With r²SCAN+rVV10, we obtain for the reaction Nb-O + H2S → Nb-SH + H-O of one molecule with one Nb-O bond in Nb2O5 (amorphous) (one 1.86 Å bond taken as typical, in a 145° Nb–O–Nb linkage with 6 O on the attacked Nb and 2 Nb on the leaving-group O, once the product has formed) (remark: a learned potential made the glass; other bonds change too; the molecule splits at another bond first) a Bader charge on the attacked Nb atom of 2.70 e, a q_Bader(leaving O) of -1.28 e, a Bader charge on the S atom of the molecule of -0.40 e and a QTAIM charge of the transferred H atom of 0.64 e.